At the r²SCAN, against HSE06's band edges level, a Li interstitial defect (Li_i) in arsenopyrite-type iridium pernitride shows a defect's donor level, below the conduction-band bottom of 0.10 eV and a defect's deepest level, from the nearer band edge of 0.10 eV.
At the HSE06 level, monoclinic Ca8Mn8GeSi7O32 in Cm shows a magnetic moment of 0.0 μB per atom.
According to r2SCAN, a trigonal Zr6N(2-1-11) slab in P-31m has a work function of 3.7 eV.
At the r2SCAN level, Li3Mo15Se19 in P21/m shows a density of 6.03 g/cm³, an energy above competing phases of 26 meV/atom, a cohesive energy of 4.40 eV/atom and a states at Fermi level of 0.37 per eV per atom.
According to r2SCAN, tetragonal C12A7 in I-4 has a magnetic moment of 0.0 μB per atom.
At the HSE06 level, Zn2GeSiAs4 in I-4 shows a calculated least direct gap of 1.47 eV, a density of 4.97 g/cm³ and an energy above competing phases of 0 meV/atom.
At the r²SCANh level, monoclinic CdZn7Ta8O28 in C2 (spin-paired calculation) shows a volume of 14 Å³ per atom.
At the HSE06 level, orthorhombic cadmium orthovanadate in Cmce shows a calculated band gap of 4.3 eV.